DFT results

When an O atom (bonded to 2 Ga at 1.80 to 1.82 Å) in amorphous In-Ga oxide (In:Ga = 1:2) (defect-free, quenched sample 2) is calculated with HSE06 on r²SCAN geometries (remark: such values missed their lab check; a learned potential made the glass), the C_Q (e²qQ/h) of ¹⁷O is -5.57 MHz.
We ran r²SCAN-D4/SMD//B3LYP-D4 on the reaction in water with reactants H₃PO₄ and SiCl(OSiH₃)₃ and products SiCl(OSiH₃)₂(OP(O)(OH)₂) and SiH₃(OH) (solutes in molecular (undissociated) form, 1 M in pure water, implicit solvation only) (remark: checked against only a few measurements) and found that its ΔG_rxn at 25 °C is 22.7 kJ mol⁻¹.
We ran HSE06 on r²SCAN geometries on an O atom (bonded to 2 Ga and 1 Zn; 2.90 Å from the defect) at an O vacancy (charge 0; the missing O was bonded to 3 Ga; nearest metals Ga at 1.4 Å, Ga at 1.6 Å, Ga at 2.3 Å, Zn at 3.2 Å and Ga at 3.3 Å) in amorphous Ga-Zn-O with Ga:Zn = 2:1 (remark: such values missed their lab check; a learned potential made the glass) and found that its C_Q (e²qQ/h) of ¹⁷O is 5.98 MHz.
We ran rev-vdW-DF2 on the reaction AlH(iPr-amd)* → AlH* + iPr-amd* on Al/Co-terminated CoAl(110) (iPr-amd: N,N'-diisopropylacetamidinate) (remark: a much lower path may exist; DFT didn't follow the whole path) and found that its Al-N bond length in the transition state (breaking bond) is 2.83 angstrom, its magnitude of the imaginary frequency at the transition state in the rigid-slab approximation is 60 cm^-1, its transition-state net Bader charge of the adsorbate is -0.29 e and its ZPE correction to the forward barrier is -0.04 eV.
When HfNiP [Pnma, #62] (r2SCAN cell and atomic positions, with c > a > b) is calculated with PBEsol + Boltzmann transport with a constant mean free path (remark: the same calculation in r2SCAN missed its lab check; a component's sign depends on the scattering that is assumed), the weak-field ordinary Hall coefficient at 295 K with the magnetic field along the a axis is 1.61 ×10⁻¹⁰ m³/C, the ordinary Hall coefficient R_0 at 295 K in a weak field parallel to b (negative for electron-like carriers) is 0.040 ×10⁻¹⁰ m³/C, the ordinary part of the weak-field Hall coefficient at 295 K for H//c (R_H < 0 if electron-like) is 2.03 ×10⁻¹⁰ m³/C and the ordinary Hall effect (OHE) coefficient averaged over orientations at 295 K (weak field, negative for electrons) is 1.23 ×10⁻¹⁰ m³/C.
We ran LAK on r²SCAN geometries on an O atom (bonded to 3 Ga; 2.94 Å from the defect) at interstitial H (charge -1; as a hydroxyl; nearest metals Ga at 2.4 Å, Ga at 2.4 Å, Zn at 2.9 Å, Ga at 2.9 Å and Ga at 3.3 Å) in amorphous Ga-Zn oxide (Ga:Zn = 5:1) (remark: such values missed their lab check; a learned potential made the glass; metals trap two of the electrons, and in HSE06 such forms are almost never as stable as charge +1) and found that its C_Q (e²qQ/h) of ¹⁷O is 6.04 MHz.
When the (111) coherent twin boundary in aluminium arsenide [F-43m, #216] (rotational twin, under 2% in-plane biaxial compression, one boundary per 36 Å) is calculated with TASK on r²SCAN geometries (remark: not checked against measurements), the computed bandgap of the fault-free crystal is 2.271 eV.
We ran r²SCAN+rVV10 on Y in place of Hf paired with a vacancy of O at the 180° domain wall on (010) in polar orthorhombic (Pca21) HfO2 (with the tetragonal pattern kept and the polar layers in register, charge +1, defect at (0, 0, 0) and (-0.25, -0.25, 0.25) of the non-polar parent's cell, 3-fold O site, one defect per 53 Å² of wall) (remark: not checked against measurements; uncorrected for its images' field, which can attract the wall) and found that its absolute domain-to-domain energy difference of the defect is 0.110 eV.
When a 3-atom nickel nucleus on the clean α-Al₂O₃(0001) surface (best structure from the search, no reaction with the substrate) is calculated with r²SCAN+rVV10 (remark: this method missed its lab check; the flat form isn't level), the binding energy per atom relative to isolated adatoms (positive = bound) is 0.86 eV, the energy to remove one atom from the cluster as an isolated adatom is 1.24 eV, the formation energy per atom with respect to bulk metal is 1.95 eV and the E_b = (E_slab + n E_atom − E_cluster/slab)/n is 2.90 eV.
We ran r²SCAN+rVV10//rev-vdW-DF2 on NbF₂_ads → NbF_ads + F_ads on silicon-terminated NbSi₂(10-12) (remark: this method puts whole depositions too far uphill; the surface itself rearranges) and found that its ΔE_rxn (species adsorbed separately) is -0.28 eV.
We ran PBE0-D3(BJ)//ωB97X-D3(BJ) on the gas-phase dissociative ionization e⁻ + ZrCp(NMe2)3 → Zr(NMe2)3⁺ + Cp + 2 e⁻ (remark: not checked against measurements) and found that its thermodynamic threshold energy at 0 K is 9.15 eV.
We ran one-shot HSE06 on r²SCAN+rVV10 orbitals and geometries on a free-standing (010) film of 2 cation layers cut from polar orthorhombic (Pmn21) HfO2 (indexed on a 3.4 × 5.1 × 3.8 Å cell, bare) (remark: not checked against measurements) and found that its surface energy per unit area (mean of both faces) is 0.74 J m-2, its relative energy with the bulk monoclinic (P21/c) phase set to zero is 730.9 meV per cation and its energy of the parent bulk crystal relative to the bulk monoclinic (P21/c) phase is 136.2 meV per cation.